Calculated properties

## (2×1)-reconstructed Ge(100) with each dimer atom capped by a single H compared with amorphous SiO2 bearing 4.1 OH/nm², initial uptake of SiCl4 with no inhibitor, precursor supplied at 10 Pa
transition-state theory on rev-vdW-DF2//r²SCAN+rVV10 (no better than guessing on published processes) results
remark: this method missed its lab check on sticking probabilities; first steps on ideal surfaces, not a film's selectivity; one patch of a glass that a learned potential made; the limits are for a further step that takes 1 s or no time; the reference surface relaxed to a lower form; the slab has a lower form; this approach missed its lab check on selectivity
lower bound for the base-10 logarithm of the ratio of uptake rates on H-passivated Ge versus SiO2 at 400 °C: -4.4
lower bound for the base-10 logarithm of the ratio of uptake rates on H-passivated Ge versus SiO2 at 500 °C: -3.7
lower bound for the base-10 logarithm of the ratio of uptake rates on H-passivated Ge versus SiO2 at 600 °C: -3.2
upper limit of the log10 uptake rate ratio, H-terminated Ge vs. SiO2, at 400 °C: -2.7
upper limit of the log10 uptake rate ratio, H-terminated Ge vs. SiO2, at 500 °C: -2.2
upper limit of the log10 uptake rate ratio, H-terminated Ge vs. SiO2, at 600 °C: -1.9